| compound | symmetry | method | minimum optical phonon frequency ω_min at the Γ point (imaginary modes negative) [cm⁻¹] |
|---|---|---|---|
| half-Heusler NbRuSb | F-43m | DFT-LDA | 191.8 |
| TiRu3Al2 | No. 164 | PET-OMAD-S (machine-learned potential) | 162.0 |